BiY2Se (space group #194) by r²SCAN -> formation energy from the elements -1.54 eV atom⁻¹
Cu3Bi2Cs3S6 (space group #12) by r²SCANh -> formation energy from the elements -0.79 eV atom⁻¹